Computed values

Sr₂TiPbO₆ in P2₁/c / BEEF-vdW / computed largest energy gap near the Fermi level 1.948 eV / computed gap between the highest occupied and lowest unoccupied levels 1.948 eV
Al₃NP₂ in P3m1, neutral vacant nitrogen site (VN) (4-fold site), supercell of 36 atoms / PBEsol / computed gap between the highest occupied and lowest unoccupied levels 0.000 eV
Cu₂ZnSiS₃Te in Cm, (010) slab, film thickness 11.3 Å / TM / computed band gap 1.59 eV
MgLaRh₄ in F-43m, neutral magnesium antisite on the lanthanum site (MgLa), relative to the pure elements, supercell of 24 atoms / HSE06 (remark: doubtful: it includes the strain energy of another functional's geometry) / defect formation energy 1.43 eV